Computed values

r2SCAN on r2SCAN+rVV10 geometries gives a surface Ni atom (bonded to H and 4 Si, and to Al of the adsorbate; 0.1 Å above the adsorbate-free surface's top heavy atom) beside reacted AlHMe2 (split into CH4Al (on Ni and Si) and CH3 (on Si)) on bare NiSi (010) substrate (Pnma axes, b < a, c) (coverage 0.89 per nm²) (remark: the thin slab distorts; the surface is metastable, as it has a lower form; other products may be lower) a ground-state q_Bader(Ni) of -0.55 e and an atoms-in-molecules (AIM) charge on Ni with the core vacancy present and its charge counted of -0.17 e.

r2SCAN on r2SCAN+rVV10 geometries gives a surface Ni atom (bonded to 6 Al and 4 Ni, and to C of the adsorbate; level with the adsorbate-free surface's top heavy atom) beside reacted Mo(CO)6 (split into C5MoO5 (on Al and Ni) and CO (on Ni)) on NiAl(110) (clean surface) (coverage 1.08 per nm²) (remark: other products may be lower) a ground-state q_Bader(Ni) of -1.23 e and an atoms-in-molecules (AIM) charge on Ni with the core vacancy present and its charge counted of -0.56 e.